{"compound": "Ga2O3 in the amorphous phase", "system": "O atom (bonded to 3 Ga; 2.91 Å from the defect) (the lower in coupling of 2 such) at interstitial H (charge -1; as H on metal; nearest metals Ga at 1.5 Å, Ga at 2.5 Å, Ga at 2.8 Å, Ga at 3.2 Å and Ga at 3.4 Å)", "method": "r2SCAN", "remark": "such values missed their lab check; a learned potential made the glass; usually not the lowest form at this charge", "C_Q(¹⁷O) [MHz]": 5.24, "η_Q": 0.32}
{"compound": "amorphous HfO2 bearing 6.7 fluorine atoms per square nanometer", "system": "Hf atom (bonded to 3 N and 5 C, and to F of the surface) of intact adsorbed HfCp(NMe2)3, surface coverage 0.84 nm⁻²", "method": "r2SCAN+rVV10", "remark": "one small patch, and a learned potential made the glass; the surface is metastable, as it has a lower form", "d_min(Hf–N) [Å]": 2.08, "longest Hf–N bond length [Å]": 2.26, "d_min(Hf–C) [Å]": 2.51, "longest Hf–C bond length [Å]": 2.58, "r(Hf_ads–F_surf) [Å]": 2.24, "vertical position with respect to the top non-H surface atom prior to adsorption [Å]": 0.1}
{"compound": "second intermediate in the aqueous cleavage of the Si-Si bond of SiHF-Si on an edge of a ten-atom cage cut from silicon and capped with H, as on a (100) face (a cluster model of silicon) by water (helped by NH3)", "system": "3 further explicit waters, etchant at 1 mol/L, associative path; at this point: with the bond broken and a new group on the center", "method": "ωB97M-V/SMD//B3LYP-D4", "intrinsic atomic orbital (IAO) charge on the Si center [e]": 1.29, "net atomic charge of the leaving Si from IAO population analysis [e]": -0.38, "Wiberg bond order of the new Si–O bond": 0.77}
{"compound": "RhAl", "space_group": "Pm-3m", "system": "point defect Ti_Rh, chemical potentials bounded by the elemental phases or spontaneous vacancy formation, competing compounds not considered", "method": "optB86b-vdW on r2SCAN geometries", "remark": "not checked against measurements", "dissolution energy of Ti from bulk Ti (Rh-rich) [eV]": 2.13, "dissolution energy of Ti from bulk Ti (Al-rich) [eV]": 0.40}
{"compound": "the gas-phase protolysis SiH3N(CH3)2 + HBr → SiH2BrN(CH3)2 + H2", "method": "transition-state theory with Eckart tunneling on ωB97M-V//ωB97X-D3(BJ)", "remark": "this method missed its lab check on rates", "log10 of the ratio of reaction rate to collision rate at 100 °C in the high-pressure limit": -19.0, "log10 of the ratio of reaction rate to collision rate at 200 °C in the high-pressure limit": -15.9, "log10 of the ratio of reaction rate to collision rate at 300 °C in the high-pressure limit": -13.8, "log10 of the ratio of reaction rate to collision rate at 400 °C in the high-pressure limit": -12.4}
{"compound": "O-enriched TiN(001)/monoclinic HfO2(010)/TiN(001) heterostructure (O excess of 3.7 nm⁻²)", "system": "Ti atom (bonded to 6 N at 1.84 to 2.40 Å; bonded to the added N; 0.3 Å outside the electrode's outer plane) at N on O's site (2.1 Å into the monoclinic HfO2(010) from the electrode's outer plane) in a stack", "method": "r2SCAN", "remark": "one small model of the interface", "Bader charge on Ti in the ground state [e]": 2.01}
{"compound": "amorphous InGaZnO4 surface carrying 6.9 × 10¹⁴ OH/cm²", "system": "band of the O-H stretch of weakly hydrogen-bonded OH bonded to two Zn (the lower in wavenumber of 2 such; one mode per cell) at the reacting site before the step O-MoO2Cl* + H2O → O-MoO2(OH)* + HCl (earlier: MoO2Cl2 binds at O-H and loses Cl as HCl), computational cell 1.2 nm² in area", "method": "r2SCAN+rVV10", "remark": "not checked against measurements; one small patch, and a learned potential made the glass", "absolute IR intensity A per cell (E-field perpendicular to the surface) [km/mol]": 4.2}
{"compound": "amorphous In-Ga-Zn oxide (In:Ga:Zn = 10:1:1)", "system": "O atom (bonded to 4 In at 2.18 to 2.24 Å), defect-free, quenched sample 7", "method": "LAK on r2SCAN geometries", "remark": "such values missed their lab check; a learned potential made the glass", "C_Q(¹⁷O) [MHz]": -3.44}
{"compound": "HfZrO4", "space_group": "Pc", "system": "Sb on Hf's site, net spin 1 μB at charge -4 and 0 μB at charge -5", "method": "HISS", "remark": "one charge is never the lowest (negative U); the same atoms are lower as another defect; an unsure charge correction; the carrier changes its orbital on the way; such barriers missed their lab check, and real ones can be far lower", "classical electron capture barrier at charge -4 from the configuration coordinate diagram [eV]": 0.02, "nonradiative electron capture barrier in the Marcus approximation, charge state -4 before capture [eV]": 0.02}
{"compound": "ScF3(100) surface at its five-coordinated site", "system": "reaction Sc(tfac)* + F* + Htfac(g) → Sc(tfac)2* + HF(g) (tfac = trifluoroacetylacetonate) at a top Sc atom (originally bonded to 5 F), periodic surface cell, 1.62 nm² in area", "method": "r2SCAN+rVV10", "remark": "not checked against measurements; a state may be metastable; includes a rearrangement of the surface", "ΔE of ligand uptake [eV]": 0.48}
{"compound": "SiO2(101) (α-cristobalite, single SiOH: 4.9 nm⁻²)", "system": "O atom (in a molecule with no bond to the surface; bonded to H and Si; accepting 2 H bonds from O, donating an H bond to O) of intact adsorbed SiMe3(OH), surface coverage 0.61 nm⁻²", "method": "HSE06 ΔSCF on r2SCAN+rVV10 geometries", "remark": "its lab check passed, but had no case like this", "E_B(O 1s) (adsorbate-free surface E_vac = 0, calibrated to one experimental line) [eV]": 538.02, "ΔBE(O 1s) vs. the substrate peak [eV]": 0.07}
{"compound": "bare molybdenum (110) substrate", "system": "band of the C-H stretch of CH bonded to two C and Mo (2 modes per cell) at the reacting site after the step C5H5* → C5H4* + H* (earlier: Cp is adsorbed alone), computational cell 1.1 nm² in area", "method": "r2SCAN+rVV10", "remark": "such values missed their lab check in r2SCAN+rVV10; the product may have lower forms", "intensity-weighted band center in the harmonic approximation [1/cm]": 3190, "anharmonic wavenumber estimated from a Morse potential [1/cm]": 3062, "harmonic wavenumber with deuterium substituted for hydrogen [1/cm]": 2362}